Computed values

compound, space group, theory, result
Sn2Mg3S4Se, R3m, r²SCAN, computed smallest direct gap 0.788 eV
zirconium silver germanide (ZrAgGe2), P4/nmm, PET-OMat-S (machine-learned potential), formation energy -0.38 eV/atom
GeSi4C2, R3m, PET-OMAD-S (machine-learned potential), lowest optical phonon at the zone centre (negative if imaginary) 64.79 cm⁻¹
Al2Co3 intermetallic, R-3m, PET-OMat-S (machine-learned potential), elastic constant C44 73.22 GPa; Poisson's ratio (Hill average) 0.287; longitudinal speed of sound in a polycrystal 6.325 km/s; transverse speed of sound in a polycrystal 3.455 km/s; elastic Debye temperature 504.0 K